Formula  Symmetry  Functional  Atomic volume [Å3/atom]
CaLa2ZrO6  R3  DFT-r2SCAN  15
AuIn2Ga  R3m  DFT-r2SCAN  23